Simulation summary

Compound  Case  Functional  Remark  Formation energy [eV per atom]
Ta<sub>2</sub>ZrHfSe<sub>8</sub>  two-dimensional crystal  DFT (LDA)  doubtful: it includes the strain energy of another functional's geometry  -1.0